* Ti8MnCu3 intermetallic (space group P4/mmm, No. 123), (001) face: RPBE H adsorption energy (RPBE) -0.70 eV
* zirconium bismuth telluride (Zr3Bi2Te) (space group Cmcm, No. 63), (010) face: RPBE H adsorption energy (RPBE) -0.89 eV, ΔE_ads(OH) at the RPBE level -2.02 eV, H adsorption energy minus OH adsorption energy (RPBE) 1.13 eV
* chromium palladium platinum telluride (CrPd5PtTe2) (space group I4mm, No. 107), (001) face: RPBE H adsorption energy (RPBE) -0.14 eV
* ZrNb2 (space group I4/mmm), (001) surface: RPBE H adsorption energy (RPBE) -0.583 eV
* iron cobalt boride (Fe2CoB2) (space group P4/mbm, No. 127), (201) face: RPBE H adsorption energy (RPBE) -0.334 eV, ΔE_ads(CO) at the RPBE level -1.28 eV, H adsorption energy minus CO adsorption energy (RPBE) 0.95 eV
* chromium aluminum boride (Cr3Al2B4) (space group Immm, No. 71), (001) face, slab: large: RPBE H adsorption energy (RPBE) -0.51 eV, ΔE_ads(OH) at the RPBE level -1.375 eV, H adsorption energy minus OH adsorption energy (RPBE) 0.86 eV
* Ag5Ga2 intermetallic (space group C2/c, No. 15), (010) face: RPBE (remark: relaxed again to a volume 10% larger than its try's) H adsorption energy (RPBE) 0.28 eV, ΔE_ads(OH) at the RPBE level 0.15 eV, H adsorption energy minus OH adsorption energy (RPBE) 0.13 eV
* SrMg9Al3 intermetallic (space group C2/m, No. 12): RPBE H adsorption energy (RPBE) -0.24 eV
* G-phase V6Ni16Si7(111) surface: RPBE H adsorption energy (RPBE) -0.81 eV, N adsorption energy (RPBE) -2.40 eV, ΔE_H* − ΔE_N* (RPBE) 1.59 eV
* niobium manganese boride (NbMnB3) (space group Cmcm, No. 63), (150) face: RPBE H adsorption energy (RPBE) -0.33 eV, ΔE_ads(OH) at the RPBE level -1.04 eV, H adsorption energy minus OH adsorption energy (RPBE) 0.71 eV
* manganese nitride (Mn6N) (space group C2/m, No. 12), (131) face: RPBE (remark: relaxed again to a b axis 10% shorter than its try's) H adsorption energy (RPBE) -0.55 eV, N adsorption energy (RPBE) -1.43 eV, ΔE_H* − ΔE_N* (RPBE) 0.88 eV
* La2RhSi (space group R3m), (0001) surface: RPBE H adsorption energy (RPBE) -0.68 eV
* iridium zirconium silicide (Ir2ZrSi) (space group Cmcm, No. 63), (100) face, slab: large: RPBE H adsorption energy (RPBE) -0.61 eV, ΔE_ads(OH) at the RPBE level -1.434 eV, H adsorption energy minus OH adsorption energy (RPBE) 0.82 eV
* TaWB (space group Cmcm), (111) surface, slab: large: RPBE H adsorption energy (RPBE) -0.826 eV
* Zr2Si (dizirconium silicide) (space group I4/mcm, No. 140): RPBE H adsorption energy (RPBE) -0.938 eV
* L12 MnNi3 (space group Pm-3m), (111) surface, slab: large: RPBE H adsorption energy (RPBE) -0.51 eV, Cl adsorption energy (RPBE) -1.16 eV, ΔE_H* − ΔE_Cl* (RPBE) 0.65 eV
* hafnium titanium carbide (Hf2TiC2) (space group C2/m, No. 12), (131) face, slab: large: RPBE H adsorption energy (RPBE) -0.814 eV
* Cr3AlB4 (space group Pmmm), (001) surface: RPBE H adsorption energy (RPBE) -0.338 eV, ΔE_ads(CO) at the RPBE level -1.72 eV, H adsorption energy minus CO adsorption energy (RPBE) 1.38 eV
* Cu3Au-type Zr3In(111) surface: RPBE H adsorption energy (RPBE) -1.11 eV
* magnesium gold antimonide (MgAuSb) (space group F-43m, No. 216), (110) face, slab: large: RPBE H adsorption energy (RPBE) 0.149 eV
* NaPd6Zn2 intermetallic (space group P42/mnm, No. 136), (301) face: RPBE H adsorption energy (RPBE) -0.47 eV, ΔE_ads(OOH) at the RPBE level 3.414 eV, H adsorption energy minus OOH adsorption energy (RPBE) -3.88 eV
* vysotskite (palladium monosulfide), (121) face: RPBE H adsorption energy (RPBE) -0.34 eV
* tungsten nickel phosphide (WNiP8) (space group P-31c, No. 163), (0001) face: RPBE H adsorption energy (RPBE) -0.34 eV
* tau-boride Ni21B6Sb2(111) surface, slab: large: RPBE H adsorption energy (RPBE) -0.47 eV, ΔE_ads(CH3) at the RPBE level 0.84 eV, H adsorption energy minus CH3 adsorption energy (RPBE) -1.31 eV